Q: What does GGA-PBE give for InGa2As2Bi (space group P3m1)?
A: The cell volume per atom is 29 Å³ per atom.

Task: estimate the PET-OMAD-S (machine-learned potential) result for Si2CN4 (space group Aea2, orthorhombic) (+2% biaxial strain in the (001) plane).
Answer: cell volume per atom 14 Å³ per atom

Q: What does PET-OMat-S (machine-learned potential) give for HgMnTe2 (space group P-4m2, tetragonal) (remark: not the ground state)?
A: The incompressibility is 36 GPa.

Task: estimate the PBE+D3(BJ) result for PtS2 (space group P-3m1).
Answer: unit-cell edge length a 3.579 Å, c 4.669 Å, volumetric mass density 8.309 g/cm^3, average distance from each atom to its closest neighbor 2.392 Å, minimum first-shell coordination distance d_min of Pt 2.392 Å and longest Pt bond length in the first coordination shell 2.392 Å
Experimentally, it has a = 3.55 Å (CdI2 type) and a density of 7.66 g/cm³ (298 K).

Task: estimate the r²SCAN result for NiPd (space group Pm-3m, cubic).
Answer: density of states within about 0.2 eV of the Fermi energy 0.935 states/eV per atom, average v_F 4.287 10⁵ m/s, spin polarization ratio near the Fermi energy -76.57 % and largest atomic spin magnetic moment 0.922 μ_B

Q: What does LDA give for a two-dimensional (2D) nanosheet of SnSb2Te4 (+6% uniaxial strain in its plane, at right angles to a shortest lattice vector) (remark: doubtful: the gap is so narrow that the bands may be crossed or inverted)?
A: The calculated energy gap is 0.1 eV.

Task: estimate the GGA-PBEsol result for SnO2 (space group C2/c).
Answer: CBM effective mass 0.29 m₀
In the lab, SnO2 (P42/mnm) shows an electron mass of 0.3 m_e (density-of-states).

Task: estimate the GGA-PBEsol result for La2BiAlO6 (space group C2/m, monoclinic).
Answer: calculated energy gap 2.4 eV

Task: estimate the HSE06@PBE result for Pb3W2O9 (space group R-3c, rhombohedral).
Answer: calculated energy gap 4.1 eV

Task: estimate the MS2 result for YScSi2O7 (space group C2, monoclinic) (remark: doubtful: it includes the strain energy of another functional's geometry).
Answer: ΔE_f -3.2 eV/atom

Task: estimate the PBE+U result for Ba3NiRuO6 (space group C2/c).
Answer: net magnetic moment μ 0.0 Bohr magnetons per atom

Task: estimate the GGA-PBEsol result for K2SbNbO6 (space group P4/mmm, tetragonal) (-2.4% biaxial strain in the (001) plane, other dimensions held).
Answer: average distance from each atom to its closest neighbor 2.114 Å, minimum first-shell coordination distance d_min of O 1.945 Å and longest O bond length in the first coordination shell 1.988 Å